First-principles data

Compound	Space group	Case	Functional	Workfunction [eV]
(10-11)-oriented V3Mo3Sb2 surface	R32	outermost layer V, subsurface VMoSb	r2SCAN meta-GGA	3.57